DFT results

With r2SCAN+rVV10, we obtain for a free-standing (010) film of 6 cation layers cut from polar orthorhombic (Pca21) ZrO2 (polar axis c, with 1 × (O replaced by NH) on each face per 27 Å² cell) (remark: not checked against measurements; the bare film is only metastable) an energy change from the bare film (per O replaced by NH, taking up NH3 and giving off H2O, negative if favorable) of 1.240 eV.
With one-shot HSE06 on r2SCAN+rVV10 orbitals and geometries, we obtain for a nonpolar o-phase (Pbcn) Hf$_{0.5}$Zr$_{0.5}$O$_2$ (111) film with 5 layers of metal ions and vacuum on both sides (indexed on a 4.9 × 5.7 × 5.2 Å cell, Hf and Zr in alternate planes, with 1 HF taken up on each face per 48 Å² cell) (remark: not checked against measurements; the bare film is only metastable; it may have no barrier to the lower form; only metastable) an energy change from the bare film (per HF taken up, negative if favorable) of -2.347 eV.
With r2SCAN+rVV10, we obtain for a free-standing (010) slab of polar orthorhombic (Pca21) HfO$_2$ with 6 cation layers (polar axis c, with 2 × (O replaced by NH) on each face per 26 Å² cell) (remark: not checked against measurements; the bare film is only metastable) an energy change from the bare film (per O replaced by NH, taking up NH3 and giving off H2O, negative if favorable) of 0.892 eV.